formula; system; theory; remark; result
the aqueous equilibrium [In(H2O)6]³⁺ + CO3²⁻ ⇌ [In(HCO3)(OH)(H2O)4]⁺ + H2O; ligand, in any protonation state: carbonate; LC-ωPBE-D3(BJ)/SMD//B3LYP-D4 with no outer waters; "the same calculation in ωB97M-V/SMD missed its lab check; the method's mean absolute error on like measurements is 8.8 log units"; log K for binding at 25 °C 26.7
complexation equilibrium [Pd(H2O)4]²⁺ + C3H3N2⁻ ⇌ [Pd(C3H4N2)(OH)(H2O)2]⁺ + H2O in water; ligand, in any protonation state: pyrazole; r2SCAN-D4/SMD//B3LYP-D4 with 12 explicit outer waters; "the same calculation in ωB97M-V/SMD missed its lab check; the method's mean absolute error on like measurements is 1.9 log units; a structure keeps a stray imaginary mode"; log K for binding at 25 °C 20.4
displacement of 2 H2O from aqueous [Fe(H2O)6]³⁺ by one C2H4NO2⁻ anion to form [Fe(C2H4NO2)(H2O)4]²⁺; ligand, in any protonation state: acetohydroxamate; ωB97M-V/C-PCM//B3LYP-D4 with no outer waters; the same calculation in ωB97M-V/SMD missed its lab check; log K for binding at 25 °C 41.3
reaction [Bi(H2O)8]³⁺ + C2H3N3 ⇌ [Bi(C2H3N3)(H2O)7]³⁺ + H2O in aqueous solution; ligand, in any protonation state: 1,2,4-triazole; PBE0-D3(BJ)/SMD//B3LYP-D4 with no outer waters; "the same calculation in ωB97M-V/SMD missed its lab check; the method's mean absolute error on like measurements is 8.8 log units"; log K for binding at 25 °C 0.4
the aqueous equilibrium [Cu(H2O)4]⁺ + C3H4N2 ⇌ [Cu(C3H4N2)(H2O)2]⁺ + 2 H2O; ligand, in any protonation state: imidazole; ωB97M-V/SMD//B3LYP-D4 with 12 explicit outer waters plus a DLPNO-CCSD(T) correction found without them; "the same calculation in ωB97M-V/SMD missed its lab check; the method's mean absolute error on like measurements is 2.3 log units; a structure keeps a stray imaginary mode"; log K for binding at 25 °C 8.2
formation of [Co(C2H3O2)2(H2O)4] from [Co(C2H3O2)(H2O)5]⁺ and C2H3O2⁻ in aqueous solution with loss of H2O; ligand, in any protonation state: acetate; ωB97M-V/SMD//B3LYP-D4 with no outer waters; "this method missed its lab check; the method's mean absolute error on like measurements is 8.1 log units"; "log K for binding at 25 °C 5.0; ΔrG⦵(25 °C) -28.4 kJ/mol"
Cl⁻ binding to [Au(H2O)2]⁺ in water (giving [AuCl(H2O)] + H2O); -; LC-ωPBE-D3(BJ)/SMD//B3LYP-D4 with no outer waters; "the same calculation in ωB97M-V/SMD missed its lab check; the method's mean absolute error on like measurements is 8.8 log units"; log K for binding at 25 °C 18.6
solution-phase equilibrium CO3²⁻ + [Ni(H2O)6]²⁺ ⇌ [Ni(CO3)(H2O)4]⁰ + 2 H2O (solvent: water); ligand, in any protonation state: carbonate; r2SCAN-D4/SMD//B3LYP-D4 with no outer waters; "the same calculation in ωB97M-V/SMD missed its lab check; the method's mean absolute error on like measurements is 8.8 log units"; log K for binding at 25 °C 19.1
complexation equilibrium [Ce(C2H3O2)(H2O)7]²⁺ + C2H3O2⁻ ⇌ [Ce(C2H3O2)2(H2O)6]⁺ + H2O in water; ligand, in any protonation state: acetate; PBE0-D3(BJ)/SMD//B3LYP-D4 with no outer waters; "the same calculation in ωB97M-V/SMD missed its lab check; the method's mean absolute error on like measurements is 8.8 log units"; log K for binding at 25 °C 6.4
reaction [Cr(H2O)6]³⁺ + NH3 ⇌ [Cr(NH3)(H2O)5]³⁺ + H2O in aqueous solution; -; ωB97M-V/C-PCM//B3LYP-D4 with no outer waters; the same calculation in ωB97M-V/SMD missed its lab check; log K for binding at 25 °C 9.4
ligand substitution [Sn(H2O)5]²⁺ + C3H4N2 ⇄ [Sn(C3H4N2)(H2O)3]²⁺ + 2 H2O in aqueous medium; ligand, in any protonation state: imidazole; ωB97M-V/SMD//B3LYP-D4 with no outer waters; "this method missed its lab check; the method's mean absolute error on like measurements is 8.1 log units"; "log K for binding at 25 °C 5.1; ΔrG⦵(25 °C) -29.3 kJ/mol"
the aqueous equilibrium [Co(C3H2O4)(H2O)4] + C3H2O4²⁻ ⇌ [Co(C3H2O4)2(H2O)2]²⁻ + 2 H2O; ligand, in any protonation state: malonate; r2SCAN-D4/SMD//B3LYP-D4 with 12 explicit outer waters; "the same calculation in ωB97M-V/SMD missed its lab check; the method's mean absolute error on like measurements is 1.9 log units"; log K for binding at 25 °C 4.0
complexation equilibrium [InF(H2O)5]²⁺ + F⁻ ⇌ [InF2(H2O)4]⁺ + H2O in water; -; DLPNO-CCSD(T)/CBS//B3LYP-D4 plus ωB97M-V/SMD solvation with no outer waters; "the same calculation in ωB97M-V/SMD missed its lab check; the method's mean absolute error on like measurements is 9.5 log units; a structure keeps a stray imaginary mode"; log K for binding at 25 °C 20.1
the aqueous equilibrium [Cr(H2O)6]³⁺ + C2H4O7P2⁴⁻ ⇌ [Cr(C2H4O7P2)(H2O)4]⁻ + 2 H2O; ligand, in any protonation state: 1-hydroxyethane-1,1-diphosphonate; LC-ωPBE-D3(BJ)/SMD//B3LYP-D4 with no outer waters; "the same calculation in ωB97M-V/SMD missed its lab check; the method's mean absolute error on like measurements is 8.8 log units"; log K for binding at 25 °C 52.6
[Sc(H2O)7]³⁺(aq) + SO4²⁻(aq) ⇌ [Sc(SO4)(H2O)5]⁺(aq) + 2 H2O; ligand, in any protonation state: sulfate; r2SCAN-D4/SMD//B3LYP-D4 with 12 explicit outer waters; "the same calculation in ωB97M-V/SMD missed its lab check; the method's mean absolute error on like measurements is 1.9 log units"; log K for binding at 25 °C 7.5
the aqueous equilibrium [Zn(H2O)6]²⁺ + C2H6O7P2²⁻ ⇌ [Zn(C2H6O7P2)(H2O)4] + 2 H2O; ligand, in any protonation state: 1-hydroxyethane-1,1-diphosphonate; r2SCAN-D4/SMD//B3LYP-D4 with no outer waters; "the same calculation in ωB97M-V/SMD missed its lab check; the method's mean absolute error on like measurements is 8.8 log units"; log K for binding at 25 °C 12.4
the aqueous equilibrium [Ga(H2O)6]³⁺ + C3H5O3⁻ ⇌ [Ga(C3H5O3)(H2O)4]²⁺ + 2 H2O; ligand, in any protonation state: L-lactate; r2SCAN-D4/SMD//B3LYP-D4 with 12 explicit outer waters; "the same calculation in ωB97M-V/SMD missed its lab check; the method's mean absolute error on like measurements is 1.9 log units"; log K for binding at 25 °C 7.2
[Fe(NH3)(H2O)5]²⁺ + NH3 ⇌ [Fe(NH3)2(H2O)4]²⁺ + H2O in water; -; ωB97M-V/C-PCM//B3LYP-D4 with no outer waters; the same calculation in ωB97M-V/SMD missed its lab check; log K for binding at 25 °C 3.3
ligand exchange reaction [Ru(H2O)6]³⁺ + CH2N5⁻ → [Ru(CH3N5)(OH)(H2O)4]²⁺ + H2O in water; ligand, in any protonation state: 5-aminotetrazolate; ωB97M-V/SMD//B3LYP-D4 with 12 explicit outer waters; "this method missed its lab check; the method's mean absolute error on like measurements is 1.8 log units"; "log K for binding at 25 °C 12.9; ΔrG⦵(25 °C) -73.6 kJ/mol"
F⁻ binding to [CoF2(H2O)4]⁺ in water (giving [CoF3(H2O)3] + H2O); -; DLPNO-CCSD(T)/CBS//B3LYP-D4 plus ωB97M-V/SMD solvation with no outer waters; "the same calculation in ωB97M-V/SMD missed its lab check; the method's mean absolute error on like measurements is 9.5 log units"; log K for binding at 25 °C 17.1
complexation equilibrium [Mn(H2O)6]²⁺ + C6H4N3⁻ ⇌ [Mn(C6H4N3)(H2O)5]⁺ + H2O in water; ligand, in any protonation state: benzotriazole; r2SCAN-D4/SMD//B3LYP-D4 with no outer waters; "the same calculation in ωB97M-V/SMD missed its lab check; the method's mean absolute error on like measurements is 8.8 log units; a structure keeps a stray imaginary mode"; log K for binding at 25 °C 6.6
[Ni(H2O)6]²⁺ + CH4N2S ⇌ [Ni(CH4N2S)(H2O)5]²⁺ + H2O in water; ligand, in any protonation state: thiourea; ωB97M-V/SMD//B3LYP-D4 with no outer waters; "this method missed its lab check; the method's mean absolute error on like measurements is 8.1 log units"; "log K for binding at 25 °C 0.7; ΔrG⦵(25 °C) -3.7 kJ/mol"
conversion of [Mn(H2O)6]²⁺ to the neutral complex [Mn(HPO4)(H2O)5] in aqueous solution by uptake of HPO4²⁻ and loss of H2O; ligand, in any protonation state: phosphate; PBE0-D3(BJ)/SMD//B3LYP-D4 with no outer waters; "the same calculation in ωB97M-V/SMD missed its lab check; the method's mean absolute error on like measurements is 8.8 log units"; log K for binding at 25 °C 12.6
the aqueous equilibrium [Mn(H2O)6]²⁺ + C3H4N2 ⇌ [Mn(C3H4N2)(H2O)5]²⁺ + H2O; ligand, in any protonation state: pyrazole; PBE0-D3(BJ)/SMD//B3LYP-D4 with 12 explicit outer waters; "the same calculation in ωB97M-V/SMD missed its lab check; the method's mean absolute error on like measurements is 2.2 log units"; log K for binding at 25 °C 2.7